Simulation summary

(211)-oriented CuGaSi2P4 surface [No. 82]; r2SCAN meta-GGA; surface energy 1.08 J/m²